First-principles data

At the r2SCAN ΔSCF on r2SCAN+rVV10 geometries level, a surface Cu atom (bonded to H and 9 Cu, and to Si of the adsorbate; 0.1 Å above the adsorbate-free surface's top heavy atom) beside reacted SiHCl3 (split into Cl2HSi (on Cu) and Cl (on Cu)) on bare Cu(111) (coverage 1.14 per nm²) (remark: its lab check passed, but had no case like this; other products may be lower) shows a core-level Cu 2p3/2 binding energy (from the Fermi level, calibrated to one measured line) of 933.10 eV, a core-level Cu 2p3/2 binding-energy shift (relative to the substrate's own line) of 0.30 eV, an initial-state part of the Cu 2p3/2 shift (relative to the substrate's own line) of 0.41 eV and a final-state (screening) part of the Cu 2p3/2 shift (relative to the substrate's own line) of -0.11 eV.